Ta4Nb3 [P6/mmm]; r²SCAN-L; mean density of states in a window of roughly ±0.2 eV centred on EF 0.993 states/eV per atom
CsNaHgBi [R3m]; BEEF-vdW; mean density of states in a window of roughly ±0.2 eV centred on EF 1.066 states/eV per atom; mean magnitude of the group velocity on the Fermi surface 1.892 10⁵ m/s
VPt3Zn2 [P4/mmm], +1.6% biaxial strain in (001), no Poisson relaxation; DFT (r2SCAN); mean density of states in a window of roughly ±0.2 eV centred on EF 0.535 states/eV per atom; E_strain 10.47 meV per atom; mean biaxial stress (tension positive) 7.011 GPa
NbV5 [Cmmm]; EV93; mean density of states in a window of roughly ±0.2 eV centred on EF 1.678 states/eV per atom
CuMg3O4 [R-3m], using the CdMg3O4 cell parameters; DFT (r2SCAN); mean density of states in a window of roughly ±0.2 eV centred on EF 0.535 states/eV per atom; spin polarization P close to the Fermi level -100 %; maximum spin magnetic moment on a single atom 0.632 μB
Pd3Ni2 [C2/c], ferromagnetic (001) sheets with alternating magnetization; hybrid DFT (HSE06); mean density of states in a window of roughly ±0.2 eV centred on EF 0.306 states/eV per atom; maximum spin magnetic moment on a single atom 1.578 μB
NbTe3 [Cmcm]; HISS+SOC; mean density of states in a window of roughly ±0.2 eV centred on EF 0.333 states/eV per atom
NiWSb2 [P63/mmc]; WC; mean density of states in a window of roughly ±0.2 eV centred on EF 0.434 states/eV per atom
Ti4InGaC2 [R-3m], using the Hf4InGaC2 cell parameters; DFT (r2SCAN); mean density of states in a window of roughly ±0.2 eV centred on EF 0.390 states/eV per atom
Nb9Ir [C2/m]; DFT-PBEsol; mean density of states in a window of roughly ±0.2 eV centred on EF 0.890 states/eV per atom
Ge3Si3C4 [R3m], at 1 GPa; rev-vdW-DF2; mean density of states in a window of roughly ±0.2 eV centred on EF 0.216 states/eV per atom
TiP [I41md]; revTPSS; mean density of states in a window of roughly ±0.2 eV centred on EF 0.891 states/eV per atom; mean magnitude of the group velocity on the Fermi surface 1.941 10⁵ m/s; spin polarization P close to the Fermi level -8.48 %; maximum spin magnetic moment on a single atom 0.305 μB
Co3Pd5 [P4/mmm], (001) in-plane biaxial strain of -1.5%; DFT-PBEsol; mean density of states in a window of roughly ±0.2 eV centred on EF 0.991 states/eV per atom; spin polarization P close to the Fermi level -65.93 %; maximum spin magnetic moment on a single atom 1.952 μB; magnetocrystalline anisotropy per atom (positive favours an easy axis over an easy plane) -0.038 meV per atom; uniaxial magnetocrystalline anisotropy constant Ku (positive for easy axis) -0.470 MJ/m³; mL (most magnetic element) 0.098 μB
TiAu6Zn [P4/mmm]; hybrid DFT (HSE06) (remark: doubtful: it relaxed to a cell whose proportions differ from the given one's by over 8%); mean density of states in a window of roughly ±0.2 eV centred on EF 0.420 states/eV per atom; spin polarization P close to the Fermi level 20.52 %; maximum spin magnetic moment on a single atom 1.402 μB
YSc2Ge4 [Immm], using the YSc2Si4 cell parameters; DFT-PBEsol; mean density of states in a window of roughly ±0.2 eV centred on EF 0.325 states/eV per atom; Hill shear modulus 56.24 GPa; VRH-averaged elastic modulus E 146.5 GPa; Poisson's ratio νH in the Hill approximation 0.302; polycrystalline longitudinal sound velocity 5.655 km/s; polycrystalline transverse sound velocity 3.010 km/s
PtAgF6 [R-3], under an applied pressure of 12 GPa; DFT (r2SCAN); mean density of states in a window of roughly ±0.2 eV centred on EF 0.906 states/eV per atom
CoCu2Al4 [C2/m], +3% biaxial strain in the (001) plane, other dimensions held; DFT (r2SCAN); mean density of states in a window of roughly ±0.2 eV centred on EF 0.502 states/eV per atom; E_strain 21.01 meV per atom; mean biaxial stress (tension positive) 7.730 GPa
TaHf2S2Se4 [Cm]; HSE06+D3(BJ); mean density of states in a window of roughly ±0.2 eV centred on EF 0.309 states/eV per atom
Co4Al2Si3Ge [Cm], under an applied pressure of 15 GPa; DFT (LDA); mean density of states in a window of roughly ±0.2 eV centred on EF 0.271 states/eV per atom
Zr2Co3NiSi4 [C222]; WC; mean density of states in a window of roughly ±0.2 eV centred on EF 0.634 states/eV per atom
ZrOsCoGa [F-43m], using the ZrFeCoGa cell parameters; DFT (LDA); mean density of states in a window of roughly ±0.2 eV centred on EF 0.214 states/eV per atom; mean magnitude of the group velocity on the Fermi surface 2.936 10⁵ m/s; maximum spin magnetic moment on a single atom 0.000 μB
Nb3Ge2 [P4/mbm]; r²SCAN-L; mean density of states in a window of roughly ±0.2 eV centred on EF 0.595 states/eV per atom
LaFeSi3 [I4mm]; vdW-DF; mean density of states in a window of roughly ±0.2 eV centred on EF 0.464 states/eV per atom
W8Pt [I4/mmm]; rSCAN; mean density of states in a window of roughly ±0.2 eV centred on EF 0.754 states/eV per atom
MoTiSe3Te [Cm]; rev-vdW-DF2; mean density of states in a window of roughly ±0.2 eV centred on EF 0.690 states/eV per atom
TiTaRe2Mo2 [Imm2], under an applied pressure of 5 GPa; LAK; mean density of states in a window of roughly ±0.2 eV centred on EF 0.971 states/eV per atom
Y4AuAsSe2 [P2/m], uniaxial [010] strain of -1.6%; DFT-PBEsol; mean density of states in a window of roughly ±0.2 eV centred on EF 0.501 states/eV per atom; E_strain 1.681 meV per atom; uniaxial stress (tension positive) -1.343 GPa
YUO4 [P4/mmm]; DFT (r2SCAN) (remark: doubtful); mean density of states in a window of roughly ±0.2 eV centred on EF 0.175 states/eV per atom; spin polarization P close to the Fermi level 99.98 %
Hf2WS5Te [P3m1]; vdW-DF3-opt1 (remark: doubtful); mean density of states in a window of roughly ±0.2 eV centred on EF 0.286 states/eV per atom
Heusler Co2FeSi, +1.8% shear, axes [001] and [110]; DFT (LDA) (remark: doubtful: the average over energy may be far from the value at the Fermi level itself, and can even change the other way); mean density of states in a window of roughly ±0.2 eV centred on EF 1.401 states/eV per atom
WOCl2 [C2/m], under an applied pressure of 6 GPa; OFR2; mean density of states in a window of roughly ±0.2 eV centred on EF 0.232 states/eV per atom
Ti5Mo3 [P4/mmm]; DFT (LDA); mean density of states in a window of roughly ±0.2 eV centred on EF 1.549 states/eV per atom